Computed values

| Formula | Space group | System | Theory | Result |
|---|---|---|---|---|
| Ag₅Al | P4/mmm | ε_[100] = -0.75%, uniaxial | DFT (r2SCAN) | lowest Γ-point phonon frequency excluding acoustic modes (imaginary reported as negative) 54.89 1/cm |
| bismuth vanadate | C2/m | - | SevenNet-l3i5 (machine-learned potential) | lowest Γ-point phonon frequency excluding acoustic modes (imaginary reported as negative) -52.69 1/cm |
| SnWMoS₆ | Cm | - | r2SCAN+rVV10 | lowest Γ-point phonon frequency excluding acoustic modes (imaginary reported as negative) 42.85 1/cm |
| NbMo2RuN4 | P3m1 | - | DFT-PBEsol | lowest Γ-point phonon frequency excluding acoustic modes (imaginary reported as negative) 94.65 1/cm; phonon resistivity ρph perpendicular to c at room temperature 40.85 micro-ohm cm; ρph(300 K) along c 210.7 micro-ohm cm; electron-phonon coupling strength λ 1.004; mean free path of electrons at room temperature 2.124 nm |